CdHgSeTe (P3m1), (112̄0) surface, 6.6 Å film | DFT-LDA | VBM depth below vacuum: 5.66 eV
cubic SrSi₂, Ge at the Si position (Ge_Si), 6.25% Ge | r2SCAN meta-GGA | lattice parameter a: 6.556 Å | mean dopant-site bond length (CN = 3): 2.461 Å | relative variation of the volume per atom: 0.777 %
Ta₂W₄C₃N₃ (Cm) | PET-OMat-S (machine-learned potential) | bulk modulus B0: 356 GPa
Bi₃SbTe₆ (Pm), two-dimensional crystal, 2 layers | HSE06@PBE (remark: doubtful) | CBM depth below vacuum: 4.24 eV